Calculated properties

crystal	symmetry	method	remark	result	experiment
body-centered tetragonal In (101) on a tetragonal NbO2 (100) substrate	-	r²SCAN+rVV10	this method failed a lab check: work of separation	work of separation W_sep 0.592 J m-2	-
Pt3Ir on a-HfSiO4	-	r²SCAN	a learned potential made the glass	vacuum work function of the electrode cleaved from the insulator 5.33 eV; unrelaxed work of adhesion 0.686 J m-2	-
TaSi2 on Si(111)	-	r²SCAN with HSE06 band edges	-	n-type Schottky barrier height 0.487 eV; p-type Schottky barrier height 0.632 eV	TaSi2 on Si: Schottky barrier for electrons = 600 meV, or 0.6 eV (n-type), Schottky barrier for holes = 0.52 eV (p-type)
cubic ThN (111) on a hexagonal GaN (0001)A substrate	-	r²SCAN+rVV10	-	smallest cross-interface atomic separation 2.28 Å; potential step due to the interface dipole -2.31 eV	-
Fm-3m BaF2(110) on P2/c Lu2WO6(001)	-	r²SCAN+rVV10	-	work of separation W_sep 1.07 J m-2; smallest cross-interface atomic separation 1.99 Å; potential step due to the interface dipole -1.94 eV	-
cubic NaBr (110)/tetragonal AlInAs2 (100) [zincblende (110)], fit 2	-	r²SCAN+rVV10 with HSE06 band edges	-	valence-band edge of NaBr above that of AlInAs2 -3.22 eV; conduction-band edge of NaBr above that of AlInAs2 0.721 eV	-
orthorhombic Ca2Si (001)/cubic NaCl (100)	-	r²SCAN+rVV10 with HSE06 band edges	-	valence-band edge of Ca2Si above that of NaCl 5.38 eV; conduction-band edge of Ca2Si above that of NaCl -0.627 eV	-
trigonal MgBr2 (0001)/chalcopyrite AgGaTe2 (101)	-	r²SCAN+rVV10 with HSE06 band edges	-	valence-band edge of MgBr2 above that of AgGaTe2 -2.77 eV; conduction-band edge of MgBr2 above that of AgGaTe2 1.63 eV	-
tetragonal LaOCl (001)/orthorhombic MgB7 (010)	-	r²SCAN+rVV10 with HSE06 band edges	-	valence-band edge of LaOCl above that of MgB7 -3.43 eV; conduction-band edge of LaOCl above that of MgB7 0.0148 eV	-
orthorhombic Sr2Si (100) on a cubic LaAlO3 (110) substrate	-	r²SCAN+rVV10	-	work of separation W_sep 0.951 J m-2; smallest cross-interface atomic separation 2.33 Å; potential step due to the interface dipole -0.554 eV	-
P63/mmc Ho(10-10) on Fm-3m KF(100)	-	r²SCAN+rVV10 with HSE06 band edges	this method failed a lab check: a barrier's change between two metals on one substrate; 4f levels left out	n-type Schottky barrier height 0.720 eV; p-type Schottky barrier height 7.68 eV	-
Hf3N	R-3m	r²SCAN	-	formation energy from the elements -0.97 eV atom⁻¹	-
InxAl1−xP (x = 0.6875)/Zn0.8125Mg0.1875S0.1875Se0.8125 heterojunction grown on Ge(110)	-	HSE06 with spin–orbit coupling	-	valence-band edge of In0.6875Al0.3125P above that of Zn0.8125Mg0.1875S0.1875Se0.8125 0.698 eV; theoretical band gap E_g of In0.6875Al0.3125P 2.00 eV; theoretical band gap E_g of Zn0.8125Mg0.1875S0.1875Se0.8125 2.61 eV	-
tetragonal NbPd3 (001) on a tetragonal SnO2 (100) substrate, fit 3	-	r²SCAN+rVV10	-	smallest cross-interface atomic separation 1.79 Å; potential step due to the interface dipole -1.15 eV	-
P-3m1 MgI2(0001) on P63/mmc WS2(0001), fit 2	-	r²SCAN+rVV10	-	work of separation W_sep 0.229 J m-2; smallest cross-interface atomic separation 3.64 Å; potential step due to the interface dipole -0.0992 eV	-
tetragonal BiOCl (001)/cubic BaS (100)	-	r²SCAN+rVV10 with HSE06 band edges	-	valence-band edge of BiOCl above that of BaS -2.65 eV; conduction-band edge of BiOCl above that of BaS -2.36 eV	-